Simulation summary

Q: What does r²SCAN give for an O atom (neighbours Ga at 1.85 Å (which has 4 O), Ga at 1.86 Å (4 O), Zn at 1.95 Å (3 O); 4.87 Å from the defect) at an O vacancy holding one H (charge 0; as H on metal; the missing O was bonded to 1 In and 3 Zn; nearest metals Zn at 1.8 Å, Zn at 1.9 Å, In at 2.1 Å, Zn at 2.3 Å and Zn at 3.4 Å) in amorphous InGaZnO4 of low density (4.75 g/cm³) (remark: a learned potential made the glass; this form is never the stable one in HSE06)?
A: The net s spin on the atom (in its PAW sphere) is 0.007 electrons and the net p spin on the atom (in its PAW sphere) is 0.046 electrons.